Calculated properties

Compound & Space group & System & Functional & Mean distance from Al to its 6 nearest neighbours [Å] \\
\hline
Sc4AlInN6 & Pmmn & 2 + 2 superlattice & DFT (PBE) & 2.188 \\